When SrTiO3 perovskite (2 Gd_Sr + 1 Sr vacancy per 4 f.u.) (lowest arrangement found, stress-free, space group Pm, pseudocubic axes a ≤ b ≤ c) is calculated with PBEsol on r²SCAN+rVV10 geometries (remark: not checked against measurements), the mean Born effective charge of Gd along a is 4.08 e, the mean Born effective charge of Gd along b is 4.05 e, the mean Born effective charge of Gd along c is 3.68 e, the mean Born effective charge of Sr along a is 2.33 e, the mean Born effective charge of Sr along b is 2.58 e and the mean Born effective charge of Sr along c is 2.63 e. When an O atom (bonded to 2 In and 1 Zn; 3.39 Å from the defect) at an O vacancy (charge 0; the missing O was bonded to 2 In and 1 Ga; nearest metals In at 1.7 Å, In at 1.8 Å, Ga at 2.2 Å, In at 3.6 Å and Zn at 3.8 Å) in a-In–Ga–Zn–O with cation ratio In:Ga:Zn = 10:1:1 is calculated with HSE06 on r²SCAN geometries (remark: such values missed their lab check; a learned potential made the glass; it may ionize in a larger cell), the quadrupole coupling C_Q of ¹⁷O is 5.75 MHz.